Calculated properties

Compound  Symmetry  System  Functional  Remark  Result
In4O4TeSe  Cmmm  -  PBEsol  -  ΔH_f -0.97 eV per atom
HgRb4P2  R-3m  -  rev-vdW-DF2  -  average electron effective mass 0.26 m_e
Al8Cu3Co  C2  +1.5% biaxial strain in the (001) plane  PET-MAD-S 1.6 (machine-learned potential)  -  volume per atom 14.3 Å3/atom
V3RuPd2As3  Cm  -  PBE  -  ΔH_f -0.29 eV per atom
GaAl4As4Bi  R3m  -  MACE-MPA-0 (machine-learned potential)  without LO-TO splitting  highest optical phonon frequency at Γ 345 1/cm
marcasite-type ruthenium diarsenide  -  +1.5% uniaxial strain along [010]  PBEsol  -  hole effective mass m_h* harmonically averaged over directions 0.277 m_e; elastic strain energy 4.031 meV/atom; stress along the uniaxial loading direction (positive for tension) 5.236 GPa
GeSi2O6  C2  on the lattice of SnSi2O6  PBE  -  mean NN distance 1.648 angstrom; Ge-site bond length averaged over the 4 nearest neighbours 1.763 angstrom
VTi3O8  P-4m2  -1.5% uniaxial strain along [001]  MACE-MPA-0 (machine-learned potential)  -  elastic strain energy 0.932 meV/atom; stress along the uniaxial loading direction (positive for tension) -1.718 GPa
ordered KTa0.5Nb0.5O3  R3m  -  r2SCAN  -  calculated minimum direct band gap 2.568 eV
TiO2  P3221  -1.6% uniaxial strain along [1-100]  PET-MAD-S 1.6 (machine-learned potential)  -  elastic strain energy 0.731 meV/atom; stress along the uniaxial loading direction (positive for tension) -0.727 GPa
ordered In0.75Ga0.25P  Cmmm  -  PBEsol  -  lowest optical-branch frequency at the BZ center (negative for an imaginary mode) 47.43 1/cm
CuAuZr2Hf2  C2/m  -1.5% biaxial strain in the (010) plane  LDA  -  near-Fermi-level density of states (DOS, window half-width ≈ 0.2 eV) 0.555 states/eV per atom
Al2GaP3  Cmc21  Cmc21 order with 44% unlike pairs  PBE  -  mass density 2.873 g/cm^3; mean NN distance 2.379 angstrom; a-axis lattice constant 3.888 angstrom; length of lattice vector b 20.17 angstrom; c-axis length 6.386 angstrom
GeSi3O8  Cmmm  +1.5% biaxial strain in the (001) plane  HSE06@PBE  -  calculated minimum direct band gap 5.735 eV
ordered CdS0.5Te0.5  P4/mmm  -  r2SCAN  -  near-Fermi-level density of states (DOS, window half-width ≈ 0.2 eV) 0.135 states/eV per atom
CoHfSi  F-43m  -  PBE  -  total magnetic moment per atom 0.00 μB/atom
W3MoIr2Cu2  Pm  +3% biaxial strain in the (010) plane  SevenNet-l3i5 (machine-learned potential)  -  volume per atom 15.2 Å3/atom
SnInAgAu2  P-6m2  -  MACE-MPA-0 (machine-learned potential)  -  ΔH_f -0.13 eV per atom
AlScLa2O6  P4/mmm  at 2.5 GPa  r2SCAN  -  lowest optical-branch frequency at the BZ center (negative for an imaginary mode) -92.79 1/cm
Au2In  P63/mmc  -  LAK  doubtful: it includes the strain energy of another functional's geometry  ΔH_f -0.09 eV per atom
FeNiB2  Pmc21  +0.75% biaxial strain in the (001) plane  PBEsol  -  d_max from Ni to its first coordination shell 2.151 angstrom; out-of-plane strain normal to (001) -0.753 %
ordered Ba0.875Ca0.125SnO3  Pm-3m  -  SevenNet-l3i5+D3(BJ) (machine-learned potential)  -  volume per atom 14.3 Å3/atom
LiSbSe2  Fddd  -  r2SCAN  -  calculated band gap E_g 0.00 eV
ZrMo2N3  P-3m1  +1% biaxial strain in the (0001) plane  PBE  -  near-Fermi-level density of states (DOS, window half-width ≈ 0.4 eV) 0.566 states/eV per atom; elastic strain energy 3.620 meV/atom; mean in-plane stress (negative in compression) 5.497 GPa
Ge3SSe2  I4/mmm  -  PBEsol  -  ΔH_f -0.24 eV per atom
cupric oxide (CuO)  P42/mmc  +1% uniaxial strain along [110]  r2SCAN  -  near-Fermi-level density of states (DOS, window half-width ≈ 0.2 eV) 0.554 states/eV per atom; mean magnitude of the group velocity on the Fermi surface 2.953 10⁵ m/s; elastic strain energy 0.063 meV/atom; stress along the uniaxial loading direction (positive for tension) 0.196 GPa
ordered PdTe0.5Se0.5S  Pc  +2.4% uniaxial strain along [001]  HSE06  -  calculated minimum direct band gap 1.781 eV
BaPt2Ni2As6  C2/c  -  PBE  -  maximum spin magnetic moment on a single atom 0.000 μ_B
half-Heusler BiNiY  -  -3% biaxial strain in the (001) plane  PBEsol  -  lowest optical-branch frequency at the BZ center (negative for an imaginary mode) 147.6 1/cm
RuSnBa2O6  P4/mmm  -  WC  doubtful: it includes the strain energy of another functional's geometry  ΔH_f -2.01 eV per atom
AgZr2  I4/mmm  -  PBEsol  -  near-Fermi-level density of states (DOS, window half-width ≈ 0.2 eV) 0.627 states/eV per atom; mean magnitude of the group velocity on the Fermi surface 4.157 10⁵ m/s
VMo2NbS8  P-6m2  -  r2SCAN  -  total magnetic moment per atom 0.15 μB/atom